amorphous indium gallium zinc oxide with an atomic ratio of In:Ga:Zn = 5:1:6, H on metal at an O vacancy holding two H (charge 0); HSE06 on r2SCAN geometries (remark: such values missed their lab check, which had only other elements; a learned potential made the glass; some sites include a lasting rearrangement of the glass); ²H C_Q magnitude (mean of 12 sites) 0.060 MHz; ²H C_Q magnitude (min. of 12 sites) 0.041 MHz; max abs(C_Q) for ²H over 12 sites 0.087 MHz; ²H C_Q magnitude std. dev. (1σ, 12 sites) 0.018 MHz
hydroxylated monoclinic HfO2(-111), with 2.3 terminal OH and 2.3 bridging OH per nm², surface O atom (bonded to 2 H and Hf; donating an H bond to O; 0.1 Å above the adsorbate-free surface's top heavy atom) beside reacted SF4 (split into F3S (on O) and F (on Hf)), coverage 0.76 per nm²; HSE06 ΔSCF on r2SCAN+rVV10 geometries (remark: its lab check passed, but had no case like this; other products may be lower); O 1s core ionization energy (relative to the vacuum level of the surface with no adsorbate, calibrated using one experimental peak) 538.96 eV; O 1s BE shift from the substrate signal 3.77 eV